ωB97M-V//ωB97X-D3(BJ) predicts that the reactant complex (RC) of the protolysis TiCl4(g) + CH3OH(g) → Ti(CH3O)Cl3(g) + HCl(g) (singlet state) (remark: not checked against measurements) has a relative enthalpy ΔH at 298 K (isolated reactants taken as zero) of -48.3 kJ mol⁻¹. harmonic transition-state theory on RPBE//rev-vdW-DF2 predicts that the reaction Ta(NH3)I5* → Ta(NH3)I4* + I* on N-terminated ε-TaN(10-11) has a log10 of the forward rate constant in s⁻¹ at 200 °C of 12.3, a log10 of the forward rate constant in s⁻¹ at 300 °C of 12.3, a log10 of the forward rate constant in s⁻¹ at 400 °C of 12.3 and a base-10 logarithm of the per-site reverse rate constant in s⁻¹ at 300 °C and unit coverages of -13.1. r2SCAN+rVV10//rev-vdW-DF2 predicts that the reaction Al(C2H5)(Cp)* → Al(Cp)* + C2H5* on Al/Ni-terminated NiAl(110) (remark: this method puts whole depositions too far uphill) has a ΔE_rxn (species adsorbed separately) of -0.14 eV. optB88-vdW//rev-vdW-DF2 predicts that cyclo[CH2CH2CH2CH2CH2CH2] adsorbed on Si-terminated Mo5Si3(110) (remark: the same calculation in rev-vdW-DF2 missed its lab check) has an E_ads (negative if bound) of -0.61 eV and a ΔE_form (ref. CH4(g) and H2(g)) of 3.22 eV.